DFT results

Q: What does SevenNet-l3i5 (machine-learned potential) give for orthorhombic Sr2Cu3NiAs4 [C222, #21]?
A: The highest zone-centre vibration of the computed cell is 175.0 cm⁻¹ and the energy of mixing from SrNi2As2 and SrCu2As2 in the I4/mmm structure is 9.545 meV/atom.

Q: What does DFT (r2SCAN) give for tetragonal ordered SnSe0.5S0.5 [P4/mmm, #123]?
A: The highest zone-centre vibration of the computed cell is 98.82 cm⁻¹.